Computed values

the reactant complex of the gas-phase abstraction In(CH3)3 + Br → In(CH2)(CH3)2 + HBr, doublet | ωB97X-D3(BJ) | S − ΣS(free reactants) at 298 K, 1 bar -97.9 J/(mol K) | additional inter-reactant In–Br bond distance 2.51 Å | Mayer bond order (MBO) of the additional In–Br bond linking the reactants 0.89 | net charge of the first reactant fragment from Hirshfeld population analysis 0.33 e | spin density summed over the first reactant's atoms 0.97